Q: What does r2SCAN give for chalcopyrite magnesium silicon arsenide?
A: The cell volume per atom is 23.3 Å³ per atom.

Task: estimate the r2SCAN result for Zr4Os2In5 (space group #55).
Answer: cell volume per atom 21.1 Å³ per atom

Task: estimate the r2SCAN result for PrMgGa3 (space group #63).
Answer: cell volume per atom 21.9 Å³ per atom

Task: estimate the r2SCAN result for Sr2ScCrAsO3 (space group #129).
Answer: cell volume per atom 16.7 Å³ per atom